- Br2ClRb3 (P-3m1, No. 164), at 0.5 GPa: DFT-PBEsol min. optical phonon freq. at Γ (imag. as negative) 50.75 cm-1, mean high-frequency relative permittivity 2.570, zero-frequency electronic refractive index (directional average) 1.603, extraordinary minus ordinary refractive index -0.001
- Cs4Pt2S2TeSe (Cm), at 6 GPa: DFT-PBEsol min. optical phonon freq. at Γ (imag. as negative) 37.19 cm-1
- PdCuMg2 (P4/mmm): DFT-HSE06 min. optical phonon freq. at Γ (imag. as negative) 61.29 cm-1
- AuSiSr (P63/mmc, No. 194): HISS min. optical phonon freq. at Γ (imag. as negative) 53.01 cm-1